Compound & Symmetry & Functional & net magnetization [μB/atom] \\
\hline
orthorhombic K$_2$NaSb & Cmcm & HSE06 & 0.00 \\
rhombohedral ZnGe$_2$Se$_3$ & R3m & r²SCAN+rVV10 & 0.00 \\